Simulation summary

Crystal	Symmetry	System	Functional	Remark	Surface energy [J/m2]
9R-SZn	-	(11-20) facet, 7.5 Å film	GGA-PBE	-	0.44
cobalt nickel silicide (CoNiSi2)	Pmc21	(0 1 0) facet, 23.0 Å film	GGA-PBE	doubtful: it includes the strain energy of another functional's geometry	3.10
Ta3Mo2 intermetallic	Fmmm	(0 1 0) facet, 9.2 Å film	BLYP	doubtful: it includes the strain energy of another functional's geometry	1.99
AgAl3 intermetallic	C2/m	(1 0 0) facet, 14.3 Å film	EAM (force field)	-	0.96
Al2AsGaP2	Imm2	(0 1 0) facet, 17.8 Å film	GGA-PBEsol	doubtful: it includes the strain energy of another functional's geometry	1.01
Sn2SeTe	R-3m	(11-20) surface, 6.5 Å film	GGA-PBEsol	-	0.52
NiAs-type PbPt	-	(11-20) facet, 4.3 Å film	GGA-PBEsol	-	0.69
barium gold lead oxide (BaAu2PbO4)	C2/m	(0 1 0) facet, 9.5 Å film	PW91	doubtful: it includes the strain energy of another functional's geometry	0.44
hexagonal WO3	P6/mmm	(11-20) surface, 8.6 Å film	GGA-PBEsol	doubtful: the cells may differ in a second way, such as a distortion that only some of them made, so their differences needn't come from the stated change	1.27
gadolinium oxide (Gd2O3)	R-3c	(0001) facet, 5.0 Å film	GGA-PBEsol	-	1.26
wurtzite CdS	P63mc	(11-20) facet, 6.3 Å film	GGA-PBE	-	0.35
CuAl3 intermetallic	C2/m	(0 1 0) facet, 7.0 Å film	EAM (force field)	-	1.27
K2NaAlAs2	Ibam	(010) surface, 15.1 Å film	GGA-PBE	-	0.16
Sb4Se3Te3	C2/m	(010) surface, 4.2 Å film	GGA-PBE	-	0.11
TaNb2P3	Cc	(010) surface, 21.1 Å film	WC	doubtful: it includes the strain energy of another functional's geometry	2.66
AsGa3P2	Cmc21	(1 0 0) facet, 5.8 Å film	GGA-PBEsol	-	0.80